Computed values

4H-silicon carbide, Cl on the C site adjacent to a missing Si atom, 4H polytype, charge +1, spin 1, on the hexagonal site of Si and the quasi-cubic site of C, about Cs symmetry, nucleus: C with 3 Si at 1.83 to 1.84 Å, with the most spin, mean of 2 alike; PBEsol on HSE06 geometries; carbon-13 contact hyperfine coupling: 44.4 MHz; ¹³C anisotropic hyperfine parameter b (A∥ = a + 2b): 21.2 MHz; N↑ − N↓ in the atom's Voronoi cell: 0.494 electrons
diamond (carbon), vacancy, charge -1, spin 3/2, about Td symmetry, nucleus: C with 3 C at 1.50 Å, with the most spin, mean of 4 alike; DD-PBE0 on HSE06 geometries; carbon-13 contact hyperfine coupling: 90.6 MHz; ¹³C anisotropic hyperfine parameter b (A∥ = a + 2b): 20.7 MHz; N↑ − N↓ in the atom's Voronoi cell: 0.581 electrons